Computed values

| Compound | Symmetry | System | Theory | Result |
|---|---|---|---|---|
| Co3Ag2Cu3 | P3m1 | - | MACE-MPA-0 (machine-learned potential) | incompressibility 129 GPa |
| MnNa2SiSe4 | P-4 | neutral Va_Mn center (site 2 of 2), 32-atom supercell | DFT-LDA | total magnetization of the cell 5 Bohr magnetons; largest atomic spin magnetic moment 4.661 Bohr magnetons |
| Al2In2BAs5(11-20) | R3m | t_film = 6.0 Å | r2SCAN meta-GGA | ionization potential (IP) 4.83 eV |
| La4Br5Cl(010) | C2/m | t_film = 6.0 Å | r2SCAN meta-GGA | density of electronic states g(E) within roughly 0.2 eV on either side of the Fermi level 0.646 states/eV per atom |